When PhSH adsorbed on bare monoclinic WO3(001) (not dissociated, surface concentration 0.92E14 cm-2) is calculated with HSE06-D3//r²SCAN+rVV10 (remark: not checked against measurements), the E$_{ads}$ (negative for stable adsorption) is -1.20 eV.

When HF adsorbed on Ru/Si-terminated CsCl-type RuSi(110) is calculated with rev-vdW-DF2 (remark: this method missed its lab check), the adsorption energy (negative values indicate binding) is -0.18 eV.

We ran r²SCAN+rVV10 on Si(100)-(2×1) with one H on each dimer atom and adsorbed HF (not dissociated, surface concentration 0.85E14 cm-2) (remark: not checked against measurements) and found that its E$_{ads}$ (negative for stable adsorption) is -0.23 eV.

When H2O adsorbed on α-quartz SiO2(10-10) with 7.6 vicinal silanols per nm² (not dissociated, surface concentration 0.76E14 cm-2) is calculated with CCSD(T)-corrected RPA+rSE//r²SCAN+rVV10 (remark: this method missed its lab check), the E$_{ads}$ (negative for stable adsorption) is -0.56 eV.

We ran RPBE//rev-vdW-DF2 on cod adsorbed on Si-terminated IrSi(011) (axes b < a < c) (cod: 1,5-cyclooctadiene) (remark: the same calculation in rev-vdW-DF2 missed its lab check) and found that its adsorption energy (negative values indicate binding) is -0.03 eV and its formation energy ΔE$_{f}$ with respect to gaseous CH$_{4}$ and H$_{2}$ is 9.27 eV.

We ran rev-vdW-DF2//r²SCAN+rVV10 on SiMe3(NHSiMe3) adsorbed on hydroxylated anatase TiO2(001), with 4.7 terminal OH per nm² (not dissociated, surface concentration 0.78E14 cm-2) (remark: not checked against measurements; the real surface's reconstruction is left out) and found that its E$_{ads}$ (negative for stable adsorption) is -0.91 eV.

We ran HSE06-D3//r²SCAN+rVV10 on hexafluoroacetylacetone (enol) adsorbed on AlN(0001), with NH2 on three in four of the top Al atoms and NH3 on the rest (coverage 1.00 per nm², intact) (remark: not checked against measurements; the slab has an unscreened polarization field; at best metastable, as a reacted form is lower in r2SCAN+rVV10) and found that its E$_{ads}$ (negative for stable adsorption) is -0.56 eV.

We ran ωB97M-V//r²SCAN+rVV10 on HBr adsorbed on amorphous HfO$_{2}$ with 6.7 F per nm² (not dissociated, surface concentration 0.84E14 cm-2) (remark: not checked against measurements; one small patch, and a learned potential made the glass; the surface is metastable, as it has a lower form; at best metastable, as a reacted form is lower in r2SCAN+rVV10; a bond of the surface opens) and found that its E$_{ads}$ (negative for stable adsorption) is -0.47 eV.